## scheelite-type praseodymium orthovanadate
r²SCAN results
mass per unit volume: 5.39 g/cm3
energy relative to competing phases: 16 meV per atom
lab value: PrVO4 (I41/amd): density 4820 kg/m³

## ScAgSe2 (P-3m1)
r²SCAN results
mass per unit volume: 5.92 g/cm3
energy relative to competing phases: 0 meV per atom
energy of cohesion: 4.27 eV/atom
lab value: ScAgSe2 (orthorhombic, AgErSe2 type, P212121): density 5.33 g/cm³ (X-ray density)